Calculations on a slab model of the monoclinic ZrO2 (001) surface (P21/c, free-standing, 6 cation layers) (with 2 × (O replaced by 2 F) on each face per 27 Å² cell) with r²SCAN+rVV10 (remark: not checked against measurements) yield a ⟨d(F–cation)⟩ for surface F bound to 1 cation of 1.89 Å, an average atoms-in-molecules (AIM) charge per surface F atom bonded to 1 cation of -0.65 e, a mean cation–F bond length for 2-coordinate F at the surface of 2.10 Å, an average Bader charge of 2-fold coordinated surface F of -0.75 e, a mean cation–O bond length for 3-coordinate O at the surface of 2.11 Å and an average Bader charge of 3-fold coordinated surface O of -1.31 e.
With r²SCAN+rVV10, we obtain for a slab model of the monoclinic HfO2 (110) surface (P21/c, free-standing, 8 cation layers) (with 1 HF taken up on each face per 38 Å² cell) (remark: not checked against measurements) a ⟨d(F–cation)⟩ for surface F bound to 1 cation of 1.93 Å, an average atoms-in-molecules (AIM) charge per surface F atom bonded to 1 cation of -0.72 e, a mean cation–O bond length for 3-coordinate O at the surface of 2.09 Å, an average Bader charge of 3-fold coordinated surface O of -1.29 e, a mean surface M–(μ_2-OH) distance of 2.15 Å and a mean net Bader charge of OH bridging 2 cations at the surface of -0.68 e.
Calculations on a slab model of the monoclinic Hf0.5Zr0.5O2 (-111) surface (P21/c, free-standing, 5 cation layers) (Hf and Zr in alternate planes, with 1 HF taken up on each face per 44 Å² cell) with r²SCAN+rVV10 (remark: not checked against measurements; sensitive to the arrangement of H) yield a mean bond length of F bound to 1 cation (at the face with the lower vacuum level) of 2.07 Å, a mean Bader charge of F bound to 1 cation (at the face with the lower vacuum level) of -0.79 e, an average bond length d_avg of O coordinated to 3 metal atoms at the surface with lower E_vac of 2.13 Å, an average Bader charge of 3-fold cation-coordinated oxygen at the lower-vacuum-level surface of -1.31 e, an average bond length d_avg of O coordinated to 4 metal atoms at the surface with lower E_vac of 2.18 Å and an average Bader charge of 4-fold cation-coordinated oxygen at the lower-vacuum-level surface of -1.34 e.
With r²SCAN+rVV10, we obtain for a free-standing (100) film of 6 cation layers cut from brookite (Pbca) TiO2 (indexed on a 9.2 × 5.4 × 5.1 Å cell, with 1 × (O replaced by 2 F) on each face per 28 Å² cell) (remark: not checked against measurements) a ⟨d(F–cation)⟩ for surface F bound to 1 cation of 1.77 Å, an average atoms-in-molecules (AIM) charge per surface F atom bonded to 1 cation of -0.61 e, a mean cation–F bond length for 2-coordinate F at the surface of 1.98 Å, an average Bader charge of 2-fold coordinated surface F of -0.70 e, a mean cation–O bond length for 2-coordinate O at the surface of 1.82 Å and an average Bader charge of 2-fold coordinated surface O of -1.02 e.